| crystal | space group | case | theory | remark | result |
|---|---|---|---|---|---|
| a-InGaZnO4 model prepared by cooling at 270 K/ps | - | O atom (bonded to 1 Ga and 2 Zn; 3.25 Å from the defect) at an O vacancy holding one H (charge -1; as H on metal; the missing O was bonded to 2 In and 2 Zn; nearest metals Zn at 1.9 Å, In at 2.0 Å, In at 2.5 Å, Zn at 2.8 Å and In at 3.5 Å) | r²SCAN | not checked against measurements; a learned potential made the glass; metals trap two of the electrons, and in HSE06 such forms are almost never as stable as charge +1; includes a lasting rearrangement of the glass; without the cell's charged background, about 0.2 eV higher per unit of positive charge; with the core hole its sign may differ | initial-state O 1s binding energy relative to the average for oxygen in the defect-free film -0.67 eV; initial-state O 1s core-level binding energy shift relative to the same atom in the defect-free structure -0.12 eV |
| an interstitial O2 molecule in amorphous In-Ga-Zn oxide (In:Ga:Zn = 4:1:1) | - | at a site beside a void where it rests at charge 0 as a triplet O2 molecule, with O bonded to no metal, and O bonded to no metal | DD-PBE0 | a learned potential made the glass; not checked against measurements, and a related check on crystals missed; one site in one model | effective Hubbard correlation energy U of the defect -0.02 eV |
| 4H-SiC | - | substitutional phosphorus impurity at the carbon site (PC), 4H, q = +1, point group C3v | PBEsol at r2SCAN's lattice | - | mean P–Si distance (defect P to 4 Si neighbours) 2.150 Å |
| CH2CCHCCH2 adspecies on the Al termination of CuAl2(001) (theta phase) | - | - | r2SCAN+rVV10//rev-vdW-DF2 | the same calculation in rev-vdW-DF2 missed its lab check | ΔE_form (ref. CH4(g) and H2(g)) 5.88 eV |
| Al3Nb | No. 139 | randomly distributed O interstitials, D0₂₂ structure, 3.1 defects per 100 lattice sites | PBEsol | - | minimum O–O nearest-neighbor distance 2.51 Å; d_min(O–Nb) 2.11 Å; d_min(O–Al) 1.82 Å; minimum Nb–Nb nearest-neighbor distance 3.77 Å; d_min(Nb–Al) 2.64 Å; minimum Al–Al nearest-neighbor distance 2.60 Å |
| HfO2 | No. 29 | oxygen monovacancy next to an oxygen monovacancy (VO–VO), charge -1, spin 1/2, on the O site with 4 Hf at a mean 2.18 Å and the O site with 4 Hf at a mean 2.18 Å, about C1 symmetry, nucleus: Hf with 6 O at 2.03 to 2.20 Å, 3.32 Å from the atom with the most spin | DD-PBE0 on HSE06 geometries | this charge is never the stable one; the electron may be partly the host's own | spin density integrated over the atom's Voronoi cell 0.041 electrons |
| clean tungsten (110) surface | - | reaction Hf(NMe2)4 → C8H23HfN4* + H* (by C-H scission; Hf(NMe2)4 = tetrakis(dimethylamido)hafnium) at a full inhibitor layer of chlorotrimethylsilane (bound by SiMe3Cl → SiC3H9* + Cl*; 2.0 per nm²), less one molecule per cell,, surface cell area 1.48 nm², p = 10 Pa | transition-state theory on rev-vdW-DF2//r2SCAN+rVV10 | not checked against measurements; an unconfirmed saddle; the inhibitors move aside, over an unknown barrier; with estimated vibrations | Arrhenius activation energy Ea with the adsorbed state as initial state, T = 250 °C 0.38 eV; common logarithm of the forward reaction rate coefficient (per second, from the adsorbed state) at 250 °C 9.4; log10 kr (reverse reaction, kr in s⁻¹) at 250 °C 6.3; lg of the reactive collision probability at the surface at 250 °C 0.0 |
| Cu impurity in the coherent twin boundary (Σ3 [1-10](111) symmetric tilt) of FCC Ir | - | solute in place of Ir, solute density per area 3.12 nm⁻² | PBEsol + Landauer transport | the same calculation in r2SCAN missed its lab check on pure metals' clean boundaries; may not be converged | segregation-induced change in GB specific resistance 0.212 fΩ m²; Sharvin-corrected specific resistance 0.308 fΩ m²; average reflection probability R 37.1 %; Landauer conductance divided by cross-sectional area 1.203 ×10¹⁵ S/m² |
| Ce-doped polar orthorhombic HfO2 (Pca2₁) with Ce on 6.25% of cation sites | - | (111) film, -1% biaxial strain, Hf30Ce2O64 SQS cell, single domain, axis 1 = long axis, axis 3 ∥ P (fluorite reference) | r2SCAN+rVV10 | not checked against measurements | clamped-film piezoelectric coefficient d33,f along the film normal -2.65 pm/V |
| TaN | No. 187 | interstitial boron atom (B_{i}), ground-state site, B source: B2H6, by-product: H2 | RPBE on rescaled r2SCAN geometries | not checked against measurements | dissolution energy neglecting zero-point vibrations 5.16 eV; impurity solution energy after r2SCAN zero-point correction 4.86 eV |
| reaction [WO2Cl(OH)(H2O)2] + Cl⁻ + H⁺ ⇌ [WO2Cl2(H2O)2] + H2O in aqueous solution | - | - | ωB97M-V/SMD//B3LYP-D4 with 12 explicit outer waters | not checked against measurements, and ωB97M-V/SMD's mean absolute error on binding constants is 1.8 log units | log_10 K (25 °C) -7.4; ΔrG° at 25 °C 42.3 kJ mol⁻¹ |
| clean molybdenum (110) surface | - | reaction OctPO3H2 → C8H18O3P* + H* (by C-H scission; OctPO3H2 = octylphosphonic acid), 1.54 nm² periodic slab model | rev-vdW-DF2//r2SCAN+rVV10 | r2SCAN+rVV10 missed its lab check on barriers | transition-state level, with the zero of energy at the separated reactants -1.40 eV |